rev-vdW-DF2//r2SCAN+rVV10 predicts that 4H-SiC(000-1) terminated by one H per top-layer C atom, after adsorption of 6.1 HCl nm⁻² (surface unit cell of 0.98 nm²) (remark: a rebuilt layer, which a real surface needn't reach; on the hexagonally stacked one of this polytype's two terraces; r2SCAN+rVV10 missed its lab check on level shifts) has a ΔE$_{vac}$ vs. the unmodified surface (referenced to the potential deep in the slab) of 1.38 eV.